Formula & Space group & System & Method & Remark & Defect formation energy [eV] \\
\hline
CsH6AsC2Se2 & C2/c & neutral missing cesium atom (V_Cs), 48-atom supercell, referenced to the pure elements & hybrid DFT (HSE06) & doubtful: it includes the strain energy of another functional's geometry & 4.24 \\